Calculated properties

ZnGa6SnN8 [Pm], neutral Zn-on-Ga antisite (site 5 of 6), 32-atom cell
functional: GGA-PBEsol
theoretical max. energy gap near E_F: 1.048 eV
theoretical gap between the highest occupied and lowest unoccupied levels: 0.000 eV

Mg6SSe4Te [Cm]
functional: SevenNet-0 (machine-learned potential)
polycrystalline shear wave velocity: 2.338 km/s
Debye temperature derived from elastic moduli: 258.9 K

Al2C4Nb5Ti [P3m1]
functional: r²SCAN
a: 3.122 Å
unit-cell edge length c: 19.00 Å

Hg4Mg6SSeTe8 [Pm]
functional: GGA-PBEsol
electron effective mass m*: 0.06 m₀

Li2N2Ti (11-20) [P-3m1], film thickness 6.1 Å
functional: HSE12s
theoretical minimum vertical band gap: 2.806 eV

Al2C2CrNb3 [P3m1], neutral Al antisite on the Nb site (site 3 of 3), 32-site supercell, all Δμ = 0 relative to the elemental phases
functional: HSE
remark: doubtful: it includes the strain energy of another functional's geometry
E_f: 1.79 eV

Y5AuTe4, (001) film, about 9 Å thick (on the ordered crystal's own axes)
functional: HSE
theoretical bandgap energy: 0.00 eV

Au [Im-3m], Zr substituting for Au, 1 in 32
functional: GGA-PBEsol
average DOS within approximately ±0.4 eV of the Fermi level: 0.283 states/eV per atom

GaIn6N7 [R-3], neutral vacancy on the In sublattice, 28 atoms per supercell
functional: HSE
theoretical max. energy gap near E_F: 1.302 eV
theoretical gap between the highest occupied and lowest unoccupied levels: 0.000 eV

Cd7HgS7Se [Cm]
functional: GW (G₀W₀@r²SCAN)
theoretical max. energy gap near E_F: 1.510 eV
theoretical gap between the highest occupied and lowest unoccupied levels: 1.510 eV

CCrNTi [P-1], neutral C antisite on the N site, 32-site supercell, all Δμ = 0 relative to the elemental phases
functional: r²SCAN
remark: doubtful: it includes the strain energy of another functional's geometry
E_f: 3.07 eV

cupric selenate (CuSeO4) [P-1], H on the O site (site 2 of 4), on 1 of 24 sublattice sites
functional: r²SCAN+D4
net magnetic moment of the simulation cell (spin only): 5 Bohr magnetons
maximum spin magnetic moment on a single atom: 0.706 Bohr magnetons

MgRhGa [P31m], Sn substituting for Mg, 1 in 9
functional: r²SCAN
average DOS within approximately ±0.4 eV of the Fermi level: 0.360 states/eV per atom

CoHf2Sn (100) [P21/m], film thickness 10.9 Å
functional: PET-OMat-S (machine-learned potential)
surface energy σ: 1.14 J m-2

BeZn4S5 [I-4m2]
functional: GGA-PBEsol
lowest zone-center optical phonon frequency (negative if imaginary): 71.18 1/cm

Pt7Rh2 (10-10) [P-31m], film thickness 16.5 Å
functional: r²SCAN
electron work function: 5.05 eV

CoPdTi2 (110) [P4/mmm], film thickness 4.0 Å
functional: r²SCAN
remark: doubtful
avg. NN distance r_NN: 2.455 Å
z_max − z_min of the slab's atomic positions: 2.067 Å
minimum interatomic distance: 2.370 Å

chalcopyrite CGSe [I-42d]
functional: HSE
theoretical max. energy gap near E_F: 1.359 eV
theoretical gap between the highest occupied and lowest unoccupied levels: 1.359 eV
experimental value: band gap = 1.68 eV (bulk)

Al5Co4Ir [P4/mmm]
functional: BEEF-vdW
theoretical bandgap energy: 0.00 eV

Bi2O2Se3Sr2 [C2/m], S on the Se site (10-fold site), on 1 of 9 sublattice sites
functional: PBEsol+D3
remark: doubtful: it includes the strain energy of another functional's geometry
substitutional energy: -0.31 eV

14H-PbI2 [P3m1], sheet, 3 layers
functional: rVV10
conduction band minimum below the vacuum level: 4.14 eV

Ag2CsHfRbSe4 [P2], neutral vacancy on the Cs sublattice, 36 atoms per supercell
functional: HSE
theoretical max. energy gap near E_F: 2.588 eV
theoretical gap between the highest occupied and lowest unoccupied levels: 0.000 eV

Cu2NiPt [I4/mmm], Co on the Ni site, on 1 of 8 sublattice sites
functional: vdW-DF-C09
remark: doubtful
DOS spin polarization near E_F: -17.33 %
net magnetic moment of the simulation cell (spin only): 3.521 Bohr magnetons

WSTe [R3m], sheet, 1 layer
functional: PBEsol+D3(BJ)+SOC
theoretical minimum vertical band gap: 1.567 eV

K2NaNbSe4 (100) [I-42m], film thickness 15.9 Å
functional: HSE
remark: doubtful: the cells may differ in a second way, such as a distortion that only some of them made, so their differences needn't come from the stated change
theoretical bandgap energy: 2.48 eV

PdNi5 [P-3m1]
functional: EAM (force field)
c44: 57.42 GPa
Poisson's ratio (Voigt–Reuss–Hill average): 0.320

Al3CuY2 [P3m1]
functional: GGA-PBEsol
theoretical bandgap energy: 0.00 eV

In3Pt5 [Pbam]
functional: r²SCAN
mean atomic volume: 16.9 A^3/atom

Cs2Ni3Te4 [Fmmm]
functional: PET-OMat-S (machine-learned potential)
incompressibility: 16 GPa

stannite-type CuInS4Zn2 (100), film thickness 8.1 Å
functional: HISS
theoretical minimum vertical band gap: 2.808 eV

BiPd12Sn3 [P4/mmm]
functional: GGA-PBEsol
average DOS within approximately ±0.4 eV of the Fermi level: 0.302 states/eV per atom

BaTb2PdO5 [P4/mbm]
functional: GGA-PBEsol
theoretical bandgap energy: 0.00 eV